Calculated properties

Q: What does r2SCAN on HSE06 geometries give for a Pt interstitial defect (Pt_i) in α-Al2O3 (+1 charge state, S = 1/2, symmetry close to C1)?
A: The net unpaired spin on all aluminum atoms combined is -0.02 electrons, the net unpaired spin on all oxygen atoms combined is 0.37 electrons and the net unpaired spin on all platinum atoms combined is 0.65 electrons.

Task: estimate the r2SCAN on HSE06 geometries result for an O–O defect pair (O_N–O_N) in wurtzite AlN [P63mc, No. 186] (charge state +1, total spin 1/2, point group approx. Cs) (remark: this charge is never the stable one).
Answer: net unpaired spin on all aluminum atoms combined 0.57 electrons, net unpaired spin on all nitrogen atoms combined 0.24 electrons and net unpaired spin on all oxygen atoms combined 0.19 electrons